Simulation summary

FeCo2B4 in No. 71; DFT (PBEsol); volume 7.4 Å³/atom